DFT results

Compound	Symmetry	System	Method	Remark	Result
elemental rhodium	Fm-3m, No. 225	complex formed by two interstitial nitrogen atoms, 108-site supercell, pair separation 4.01 Å, 1 common host neighbor, each N coordinated by 6 Rh	r²SCAN	-	relaxation volume change ΔV_rel on pairing 0.4 Å^3; greatest distance moved by a host atom 0.14 Å; Bader charge on N -0.89 e; nearest N–Rh separation 1.94 Å
glassy InGaZnO4	-	O atom (bonded to 1 In and 2 Zn; 3.32 Å from the defect) at an O vacancy (charge +2; the missing O was bonded to 4 Zn; nearest metals Zn at 2.3 Å, Zn at 2.4 Å, Zn at 2.4 Å, Zn at 3.3 Å and Zn at 3.4 Å)	LAK on r2SCAN geometries	such values missed their lab check; a learned potential made the glass; the sign means little, as η is near 1	C_Q(¹⁷O) 3.78 MHz
non-crystalline In–Ga–Zn oxide with [In]:[Ga]:[Zn] = 3:1:1	-	O atom (neighbours Zn at 2.05 Å (which has 4 O), Zn at 2.08 Å (4 O), In at 2.10 Å (5 O), In at 2.16 Å (4 O); 2.46 Å from the defect) at an O vacancy (charge +2; the missing O was bonded to 3 In and 1 Zn; nearest metals In at 2.5 Å, In at 2.6 Å, Zn at 2.7 Å, In at 2.9 Å and In at 3.4 Å)	LAK on r2SCAN geometries	such values missed their lab check; a learned potential made the glass	C_Q(¹⁷O) 2.49 MHz; electric-field-gradient (EFG) asymmetry η 0.36
single adatom of Mo on Cu(100) with one quarter of its top-layer sites taken by Cr	-	-	PBEsol	the same calculation in r2SCAN+rVV10 missed its lab check on metal adatoms; functionals disagree on its spin; the added element's arrangement is assumed	adatom binding energy relative to the free atom (negative = bound) -4.783 eV
carborundum	P63mc, No. 186	V substituting for Si at the C-core vacancy-type Frank partial dislocation, polytype 4H, Burgers vector b = 1/4[0001], line sense ⟨11-20⟩, fault lying in (0001), best core structure located, defects 12.3 Å apart along the core	HSE06 on r2SCAN geometries	the same calculation in r2SCAN missed its lab check in Si	defect–dislocation interaction energy at defect charge q = 0, with attraction counted as positive 1.73 eV; defect–dislocation interaction energy at defect charge q = +1, with attraction counted as positive 1.51 eV; defect–dislocation interaction energy at defect charge q = -1, with attraction counted as positive 2.05 eV
interstitial Cl in amorphous In-Ga oxide (In:Ga = 2:1)	-	mean over sites	DD-PBE0	a learned potential made the glass; not checked against measurements; a lower hop is often missed; one hop doesn't show how mobile it is; the sites that gave a value needn't be typical	lowest single-hop migration barrier of Cl, charge -1 1.28 eV
alpha-quartz silicon(IV) oxide	-	Pb(Si) center, charge -1, spin 1/2, about C1 symmetry, nucleus: Si with 4 O at 1.57 to 1.63 Å, 3.39 Å from the atom with the most spin	r2SCAN on HSE06 geometries	the isotropic part lacks core polarization	²⁹Si a_iso -13.9 MHz; ²⁹Si dipolar hyperfine coupling T (A∥ = a_iso + 2T) -1.29 MHz
substitutional W at a site 2.3 Å below the Ru(10-11) surface	-	-	r2SCAN+rVV10 on rescaled rev-vdW-DF2 geometries	the same calculation in rev-vdW-DF2 missed its lab check on pure metals	E_f(W_Ru) with respect to solid W and Ru -0.49 eV; segregation energy relative to the equivalent site 4.4 Å below the surface (negative if this site is favored) -0.28 eV
bare Al(111)	-	ordered monolayer of the phosphonic acid C7H9O3P (R-PO(OH)2 → RPO3H* + ½ H2, R = benzyl), 4.15 molecules per nm², 2 per cell	optB88-vdW on rev-vdW-DF2 geometries	not checked against measurements; noisy by about 0.05 eV	work function of the bare surface 4.21 eV
bare Si0.5Ge0.5(100), with buckled dimers (p(2×2))	-	etch step F2(g) → F (on 1 Ge) + F (on 1 Si) (F2 breaking its F-F bond), 1.22 nm² cell	r2SCAN+rVV10	one random arrangement of the alloy	zero-point term in the energy of reaction, referenced to the separated reactants 0.07 eV
•Si≡C3 defect near the Al2O3/4H-SiC(0001) interface	-	0.9 Å into the 4H-SiC from interface 1, the Si face, (0001), of 4H-SiC against Al2O3, total charge 0, reaction: Si-H → bare Si + H on a nearby anion	RPBE	one path at one site in one model; the same calculation in HSE06 missed its lab check	forward reaction barrier 2.24 eV; energy of the transition state relative to the final state 0.07 eV; total-energy change from initial to final state 2.17 eV
InSb (F-43m) at a substitutional Cd doping level of 9.0×10²⁰ cm⁻³ (In-site dopant fraction x = 6.25%)	-	regular array of uncharged dopant atoms, r2SCAN+rVV10-optimized cell of the undoped host, spin-orbit effects omitted	LAK on r2SCAN geometries	the same calculation in HSE06 missed its lab check	absorption-edge blueshift 0.592 eV; m*h,opt 0.406 mₑ; unscreened plasma frequency 1.75 eV
reaction AlH(CH3)2* → AlH(CH3)* + CH3* on Al-terminated γ-TiAl(110) precovered with 3.7 CH3CH(CH3)O per nm²	-	periodic surface cell of 1.37 square nanometres	RPBE//rev-vdW-DF2	the layer rearranges into a higher form than its reference, and a lower one may exist; the search may have missed a lower arrangement of the layer; the barrier may be far too high, as the top wasn't joined to the reactant; no saddle, as the path falls straight to the products; further bonds break past the saddle	energy at the proposed path's maximum minus that of the non-interacting adsorbed products 1.43 eV
bare monoclinic ZrO2(001) in a rearranged form	-	recoil ejection of O from the surface, PKA: O with 3 O–Zr bonds to the surface, depth from topmost atom: 1.62 Å, E_PKA = 12.44 eV, direction: outward normal, cell: 1.07 nm², temperature: 0 K, one trajectory	r2SCAN molecular dynamics	-	normal translational energy En of O at time 4.45 fs 11.70 eV; normal translational energy En of O at time 9.11 fs 10.26 eV; normal translational energy En of O at time 13.29 fs 8.50 eV; normal translational energy En of O at time 19.02 fs 5.86 eV; normal translational energy En of O at time 25.66 fs 4.65 eV; normal translational energy En of O at time 31.9 fs 3.53 eV
c-boron nitride	-	Mg(B)–V(N), q = -2	r²SCAN	the ground state's spin is unsure	Bader charge on a single B atom at 1.5 Å from the defect centre 0.68 e; mean QTAIM charge q(B) of 2 atoms 1.9 Å from the centre of the defect 1.40 e; mean QTAIM charge q(N) of 3 atoms 2.3 Å from the centre of the defect -2.23 e; 2-atom average QTAIM charge for the lower-valued of 2 kinds of N site 2.6 Å from the defect centre -2.17 e; Bader charge of one N atom 2.6 Å from the defect center (higher value of the 2 types at that distance) -2.11 e; Bader charge on a single N atom at 2.7 Å from the defect centre -2.12 e
non-crystalline In–Ga–Zn oxide with [In]:[Ga]:[Zn] = 1:2:1	-	Zn atom (bonded to 4 O at 1.93 to 1.98 Å) (the higher in coupling of 2 such), defect-free quenched configuration #7	r2SCAN with semicore states	such values missed their lab check; a learned potential made the glass	⁶⁷Zn NQCC (C_Q) 10.4 MHz
germanium	-	Ga(Ge)–V(Ge), at the measured lattice, charge 0, spin 1/2, about Cs symmetry, nucleus: Ge with 4 Ge at 2.45 to 2.46 Å, 6.29 Å from the atom with the most spin, mean of 2 alike	HSE06	sensitive to the k-mesh	spin density integrated over the atom's Voronoi cell 0.018 electrons; atomic s spin population ρs (PAW sphere) 0.002 electrons; site-projected net spin of p character (PAW sphere) 0.008 electrons
tantalum(IV) carbide	Fm-3m, No. 225	unsupported nanowire of diameter 0.6 nm with its axis along [110], made, 8 atoms/cell, cell formula Ta4C4, 300 K, I ∥ wire axis	RPBE on rescaled r2SCAN geometries	not checked against measurements; gapped, so only thermal carriers conduct and the value is very unsure	ballistic conductance Gb 0.357 G₀; G_ballistic/A 0.0966 ×10¹⁵ S/m²; area-normalized ballistic conductance relative to bulk 0.0913; ratio of electrical conductivity to that of the bulk for a common constant relaxation time 0.0308; fraction of the ballistic conductance carried by the more conductive spin channel 50 %
In on Al's site near the interface of amorphous Al2O3 on amorphous InGaZn4O7	-	5.1 Å into the amorphous Al2O3 from interface 2, at a site bonded to 5 O, Fermi level at the VBM of amorphous InGaZn4O7, against tetragonal In and fcc Al	HISS	one site in one model; a hybrid's energy for a metal is a doubtful reference; not checked against measurements	defect formation energy E_f for q = 0 4.33 eV
non-crystalline In–Ga–Zn oxide with [In]:[Ga]:[Zn] = 2:3:1	-	O atom (bonded to 2 In, 1 Ga and 1 Zn; 2.82 Å from the defect) at an O vacancy holding one H (charge +1; as H on metal; the missing O was bonded to 2 In and 2 Ga; nearest metals In at 2.1 Å, Ga at 2.2 Å, Ga at 2.4 Å, In at 2.5 Å and Zn at 2.9 Å)	r²SCAN	not checked against measurements; a learned potential made the glass; without the cell's charged background, about 0.2 eV higher per unit of positive charge; with the core hole its sign may differ	ΔEB(O 1s, initial state) with respect to the pristine-film O average 0.01 eV; O 1s BE shift (initial state only, same atom, defective minus pristine) 0.11 eV
HfO2 on SiO2/Si(001)	-	Si atom (bonded to 1 O at 1.65 Å and 3 Si at 2.33 to 2.37 Å; bonded to the added O; 1.9 Å into the Si from the Si/SiO2 interface at the channel's upper face) at interstitial O (charge 0; 0.8 Å into the Si from the Si/SiO2 interface at the channel's upper face) in a stack	r2SCAN ΔSCF on HSE06 geometries	atoms' shifts narrowly missed their lab check; one small model of the interface; the frozen core made Si's shifts 12% too large in test molecules	Si 2p core-level shift relative to the same atom in the defect-free structure 0.77 eV
the reaction Hf(CH3O)(MeCp)(CH3)* → Hf(CH3O)(CH3)* + (MeCp)* on Si-terminated HfSi(210) (axes b < c < a)	-	-	rev-vdW-DF2	this method puts whole depositions too far uphill	ΔE_rxn (species adsorbed separately) 1.00 eV
θ-Al2O3	C2/m	N on O's site next to a vacancy of Al, charge 0, spin 1, on the Al site with 4 O at a mean 1.77 Å and the O site with 3 Al at a mean 1.83 Å, about Cs symmetry, nucleus: N with 1 O at 1.27 Å and 1 Al at 2.30 Å, part of the defect and with the most spin	HSE06	-	isotropic part of the nitrogen-14 hyperfine tensor 32.8 MHz; ¹⁴N anisotropic hyperfine constant b (A∥ = a + 2b) -20.9 MHz; ¹⁴N nuclear quadrupole coupling constant 2.19 MHz; EFG asymmetry (Vxx − Vyy)/Vzz 0.16; spin density integrated over the atom's Voronoi cell 1.407 electrons; atomic s spin population ρs (PAW sphere) 0.040 electrons
non-crystalline In–Ga–Zn oxide with [In]:[Ga]:[Zn] = 1:3:6	-	Zn atom (bonded to 4 O; 2.60 Å from the defect) at interstitial H (charge -1; as H on metal; nearest metals Zn at 1.6 Å, Zn at 1.8 Å, Zn at 2.6 Å, Ga at 2.9 Å and Ga at 3.4 Å)	r²SCAN	not checked against measurements; a learned potential made the glass; usually not the lowest form at this charge; includes a lasting rearrangement of the glass; without the cell's charged background, about 0.2 eV higher per unit of positive charge; with the core hole its sign may differ	ΔEB(Zn 1s, initial state) with respect to the pristine-film Zn average -0.05 eV; Zn 1s BE shift (initial state only, same atom, defective minus pristine) 0.06 eV